1. first intermediate in the aqueous cleavage of the Si-O bond of SiF3-OH by acid hydrolysis with H3O⁺, 3 further explicit waters, etchant at 1 mol/L, associative path; at this point: adduct: B3LYP-D4/C-PCM Si-O distance (bond to the leaving group) 1.661 Å
2. diamond cubic elemental silicon, vanadium substitutional, charge 0, spin 1/2, about D2d symmetry, nucleus: V with 4 Si at 2.45 to 2.46 Å, part of the defect and with the most spin: PBEsol on HSE06 geometries (remark: not checked against measurements; the ground state is unsure; not a gapped ground state in this method; sensitive to the k-mesh) quadrupole coupling eQVzz/h of ⁵¹V -1.67 MHz
3. NHNH(a) → NHN(a) + H(a) on the Ru(10-11) facet: r²SCAN+rVV10//rev-vdW-DF2 (remark: the same calculation in rev-vdW-DF2 missed its lab check) activation barrier from the adsorbed reactant 1.01 eV, energy of the transition state relative to the gas-phase reactant -2.67 eV
4. alpha-quartz SiO2 (P3221), C on O's site next to N on O's site, charge 0, spin 1/2, about C1 symmetry, nucleus: O with 2 Si at 1.61 to 1.62 Å, 2.75 Å from the atom with the most spin: r²SCAN on HSE06 geometries quadrupole coupling eQVzz/h of ¹⁷O -4.77 MHz, net spin on the atom (in its Voronoi cell) 0.021 electrons
5. cleavage of the RuI–I bond in gas-phase RuI2: CCSD(T)//ωB97X-D3(BJ) (remark: not checked against measurements; includes a large, rough spin-orbit shift) bond dissociation energy at 0 K 2.74 eV
6. the (110) twin boundary in MnP-type NiSi: LAK + Landauer transport (remark: the same calculation in r2SCAN missed its lab check on pure metals' clean boundaries) specific resistance 1.18 fΩ m², mean electron reflection probability 41.5 %, Landauer conductance per area 0.3505 ×10¹⁵ S/m²
7. S atom adsorbed on the surface of a freestanding 1T-ZrS2 monolayer: rev-vdW-DF2 (remark: one charge is never the lowest in HSE06 (negative U); such values missed their lab check) transition level above valence band (0/-1) 1.70 eV, transition level below conduction band (0/-1) -0.57 eV, transition level relative to the vacuum level (0/-1) -4.89 eV, transition level above valence band (-1/-2) 0.88 eV, transition level below conduction band (-1/-2) 0.25 eV, transition level relative to the vacuum level (-1/-2) -5.71 eV
8. AlN(0001), with three F for every four top Al atoms, etch step *AlF2 + HF(g) → *AlF2-F + H (on 1 N) (HF splitting its H-F bond), 1.00 nm² cell: HSE06-D3(BJ)//r²SCAN+rVV10 (remark: one edge is a state of the slab's back; the polar slab has an unscreened field) calculated gap of the thin slab with its surface states (before the step) 3.95 eV, highest occupied level of the slab (before the step, relative to vacuum) -9.03 eV, lowest unoccupied level of the slab (before the step, relative to vacuum) -5.08 eV, calculated gap of the thin slab with its surface states (at the transition state) 3.90 eV
9. reaction Ti(N(CH3)2)2(Cp)* → Ti(N(CH3)2)(Cp)* + N(CH3)2* on N/Ti-terminated TiN(100): rev-vdW-DF2 (remark: this method puts whole depositions too far uphill) reaction energy (each species adsorbed separately) 0.55 eV
10. the aqueous equilibrium [Sr(H2O)9]²⁺ + H2PO4⁻ ⇌ [Sr(H2PO4)(H2O)7]⁺ + 2 H2O, ligand, in any protonation state: phosphate: ωB97M-V/C-PCM//B3LYP-D4 with no outer waters (remark: the same calculation in ωB97M-V/SMD missed its lab check) log10 of the binding constant at 25 °C 4.1
11. short-circuited TiN(111)/wz-GaN(0001)/TiN(111) heterostructure with each electrode terminated by its N plane, 8 cation planes thick, rock-salt TiN strained to fit the film, abrupt single-domain model: r²SCAN+rVV10 (remark: not checked against measurements) mean out-of-plane polar cation-anion offset in the bulk 0.64 Å
12. cubic diamond (carbon), H_{i}-N_{C}, charge 0, C3v symmetry, atom: the defect's H, with 1 C and 1 N as neighbours: DFT-r2SCAN single-atom (Einstein) wavenumber (stiffest axis, with all other atoms held) 3269 cm-1, single-atom (Einstein) wavenumber (middle axis, with all other atoms held) 1345 cm-1, single-atom (Einstein) wavenumber (softest axis, with all other atoms held) 1341 cm-1
13. rutile germanium oxide (P42/mnm), V_{O}-V_{Ge}, charge -1, spin 1/2, about Cs symmetry, nucleus: O with 2 Ge at 1.78 Å, 2.78 Å from the atom with the most spin, mean of 2 alike: DFT-HSE06 isotropic ¹⁷O hyperfine coupling a -6.89 MHz, axial ¹⁷O hyperfine coupling b (A∥ = a + 2b) -3.35 MHz, net spin on the atom (in its Voronoi cell) 0.018 electrons, net s spin on the atom (in its PAW sphere) 0.001 electrons, net p spin on the atom (in its PAW sphere) 0.015 electrons
14. NH2 dissociation to NH + H on Ir(211) with 9.1 preadsorbed NH per nm², 1.09 nm² cell: optB88-vdW//rev-vdW-DF2 (remark: not checked against measurements; the layer rearranges into a higher form than its reference, and a lower one may exist) reaction energy (each species adsorbed separately) 0.68 eV
15. a-InGaZnO4 (low density, 5.53 g/cc), Ga atom (neighbours O at 1.83, 1.87 and 1.88 Å; H at 1.66 Å; nearest metal Ga at 2.95 Å; 1.66 Å from the defect) at an O vacancy holding one H (charge 0; as H on metal; the missing O was bonded to 1 In, 1 Ga and 2 Zn; nearest metals Ga at 1.9 Å, Zn at 2.0 Å, In at 2.2 Å, Zn at 2.7 Å and Ga at 3.5 Å): DFT-r2SCAN (remark: a learned potential made the glass; it may ionize in a larger cell; this form is never the stable one in HSE06) net s spin on the atom (in its PAW sphere) 0.006 electrons, net p spin on the atom (in its PAW sphere) 0.008 electrons, net d spin on the atom (in its PAW sphere) 0.002 electrons
16. H-terminated Ge(110) (one H per surface Ge atom), recoil ejection of GeH from the surface, kick along the outward normal to the group GeH as a whole, which has 3 Ge-Ge bonds to the surface and whose Ge lies 1.26 Å below the highest atom, 1.36 nm² cell at 0 K: DFT-r2SCAN (remark: this method missed its lab check on differences between elements' cohesive energies) frozen-atom removal energy (to take neutral GeH far away with every atom frozen) 6.09 eV